Simulation summary

monoclinic (P21/c) Hf0.5Zr0.5O2 with Mg on 3.12% of the cation sites, compensating vacancies on 1.56% of the O sites and uncompensated vacancies on 3.12% of the O sites (stress-free, one quasi-random Zr16Hf15MgO61 cell) was studied in DFT (r2SCAN) (remark: not checked against measurements), where its shortest cell edge in the pseudocubic setting equals 5.129 Å, its intermediate pseudocubic lattice parameter equals 5.187 Å and its largest pseudocubic lattice parameter equals 5.306 Å.

Within transition-state theory on optB88-vdW//r2SCAN+rVV10, the reaction Ru(chd)(CO)3 → C9H7O3Ru* + H* (by C-H scission; Ru(chd)(CO)3 = tricarbonyl(1,3-cyclohexadiene)ruthenium) at a full inhibitor layer of 3-hexyne (bound by hexyne → C6H9* + ½ H2; 3.2 per nm²), less one molecule per cell, on pristine Ru(0001) (in-plane cell area 1.57 nm², pressure of the gas 10 Pa) (remark: not checked against measurements; a product has no bond to the surface, and might desorb; assumes that the H is carried off; with estimated vibrations) is found to have a base-10 logarithm of the per-site net rate in s⁻¹ at 150 °C, assuming no competing reactions of -12.0, a base-10 logarithm of the per-site net rate in s⁻¹ at 250 °C, assuming no competing reactions of -10.5 and a base-10 logarithm of the per-site net rate in s⁻¹ at 350 °C, assuming no competing reactions of -9.4.

Within DFT (r2SCAN), gallium monoarsenide (GaAs) [F-43m, cubic] (under [110] uniaxial compressive stress) is found to have a transverse strain perpendicular to the loading direction and to [001] at 0.8% compressive strain of 0.0 %, a transverse strain perpendicular to the loading direction and to [001] at 2% compressive strain of 0.0 %, a transverse strain perpendicular to the loading direction and to [001] at 4% compressive strain of 0.1 %, a transverse strain perpendicular to the loading direction and to [001] at 6% compressive strain of 0.1 %, a transverse strain perpendicular to the loading direction and to [001] at 8% compressive strain of 0.2 % and a transverse strain perpendicular to the loading direction and to [001] at 10% compressive strain of 0.3 %.

Sn-doped GaAs (F-43m, 3.4×10²⁰ cm⁻³, 1.56% of Ga sites substituted) (periodically doped with neutral impurities, r2SCAN cell parameters from before doping, excluding SOC) was studied in DFT (r2SCAN) (remark: not checked against measurements), where its number of conduction-band electrons per donor equals 1.

RhCl(PF₃)(a) → Rh(PF₃)(a) + Cl(a) on the Rh(111) facet was studied in r2SCAN+rVV10//rev-vdW-DF2 (remark: the same calculation in rev-vdW-DF2 missed its lab check; the slab's lower magnetic state isn't used), where its intrinsic activation energy of the surface step, from the adsorbed reactant equals 0.40 eV.

The B<sub>Si</sub>-F<sub>i</sub> associate in 4H-carborundum (charge-state-specific ground-state geometry) was studied in DFT (r2SCAN) (remark: the pair may not be bound; its two charges lie on unlike sites or axes; not checked against measurements), where its ε(0/2-) − E<sub>v</sub> equals 1.74 eV, its shift per unit pressure of the (0/-2) defect level measured from the valence band edge, E<sub>T</sub> − E<sub>V</sub> equals -2 meV/GPa and its linear pressure coefficient of E<sub>CBM</sub> − ε(0/-2) equals 4 meV/GPa.

An O atom (bonded to 2 In and 1 Zn; 3.61 Å from the defect) at interstitial H (charge +1; as a hydroxyl; nearest metals Zn at 2.4 Å, Zn at 2.4 Å, Zn at 2.5 Å, Zn at 2.7 Å and Zn at 2.8 Å) in amorphous InGaZnO_x (In/Ga/Zn molar ratio 1/1/4) was studied in LAK on r2SCAN geometries (remark: such values missed their lab check; a learned potential made the glass), where its nuclear quadrupole coupling constant C_Q of ¹⁷O equals 4.33 MHz.

the gas-phase reaction HF + cyclo[OSiH2OSiH2OSiH2OSiH2] → HOSiH2OSiH2OSiH2OSiH2F (second reactant: a molecular model of a siloxane ring of four Si; surface modeled: silica) was studied in transition-state theory with Eckart tunneling on PBE0-D3(BJ)//ωB97X-D3(BJ) (remark: not checked against measurements), where its log₁₀ of the second-order rate constant (cm³ molecule⁻¹ s⁻¹) in the infinite-pressure limit at 100 °C equals -22.4, its log₁₀ of the second-order rate constant (cm³ molecule⁻¹ s⁻¹) in the infinite-pressure limit at 200 °C equals -20.4, its log₁₀ of the second-order rate constant (cm³ molecule⁻¹ s⁻¹) in the infinite-pressure limit at 300 °C equals -19.1 and its log₁₀ of the second-order rate constant (cm³ molecule⁻¹ s⁻¹) in the infinite-pressure limit at 400 °C equals -18.1.

Within ωB97X-D3(BJ), the gas-phase reaction of MoCl<sub>4</sub> with CH<sub>3</sub>OH giving the oxidative-addition product MoH(CH<sub>3</sub>O)Cl<sub>4</sub> is found to have a r_O–H (broken bond, product geometry) of 3.22 Å, a MBO(O···H) for the cleaved bond in the product of 0.00, a length of the new molybdenum–oxygen bond in the reaction product of 1.81 Å, a MBO of the newly formed Mo–O bond in the product of 1.14, a length of the new molybdenum–hydrogen bond in the reaction product of 1.62 Å and a MBO of the newly formed Mo–H bond in the product of 0.88.

A surface Si atom (bonded to 4 Ni and Si, and to O of the adsorbate; level with the adsorbate-free surface's top heavy atom) beside intact adsorbed H2O on bare, unpassivated NiSi(010) (space group No. 62, Pnma setting, b shortest) (surface concentration Γ = 0.89 nm⁻²) was studied in PBEsol ΔSCF on r2SCAN+rVV10 geometries (remark: its lab check passed, but had no case like this; the thin slab distorts; the surface is metastable, as it has a lower form), where its Fermi-referenced Si 2p3/2 XPS binding energy calibrated to a single measured peak equals 100.21 eV and its silicon 2p3/2 core-electron binding energy shift (ΔCEBE) from the same level in the substrate equals 0.44 eV.

Within r2SCAN+rVV10, one CH4 molecule on free-standing monolayer h-BN with a triangular nine-atom hole (six B and three N) whose 9 rim atoms each carry one H (at the transition state for passing through) (remark: within the noise) is found to have a guest harmonic frequency ω (13th highest mode, fixed sheet) of 78 cm⁻¹ and a guest harmonic frequency ω (14th highest mode, fixed sheet) of 59 cm⁻¹.

single Sb adatom on a free-standing pristine hexagonal SiO<sub>2</sub> bilayer (at the first-order saddle point of the penetration path) was studied in r2SCAN+rVV10 (remark: the top is a crossing of two electronic states), where its ΔE<sub>def</sub>(sheet) equals 0.48 eV.